Computed values

r²SCAN gives cleavage along the (011) plane of Cu3Sn (Pmmn, No. 59) (D0a structure, axes b < c < a) (remark: this method missed its lab check; leaves out plastic flow and lattice trapping) a minimum Griffith mode-I fracture toughness over crack-front directions of 0.57 MPa m^0.5 and a mode I critical stress intensity factor from the Griffith criterion, maximized over crack-front directions of 0.59 MPa m^0.5.
r²SCAN gives cleavage on the (101) plane of PdSi (Pnma) (MnP-type structure, axes b < a < c) (remark: this method missed its lab check; leaves out plastic flow and lattice trapping) a minimum Griffith mode-I fracture toughness over crack-front directions of 0.74 MPa m^0.5 and a mode I critical stress intensity factor from the Griffith criterion, maximized over crack-front directions of 0.80 MPa m^0.5.